First-principles data

Formula; Symmetry; System; Theory; Calculated energy gap between occupied and unoccupied states [eV]
chalcopyrite MgSiAs2; -; selenium incorporated on the silicon sublattice, 1 in 8; HISS; 0.642
tetragonal Ba2RuN2; No. 139; neutral nitrogen vacancy, 25-atom cell; PBEsol; 0.000